rhombohedral RbIO3 (No. 160) by DFT-HSE06 -> magnetic moment 0.00 μB/atom
PdPt2In2Sn (Cmmm) by r²SCAN+rVV10 -> magnetic moment 0.00 μB/atom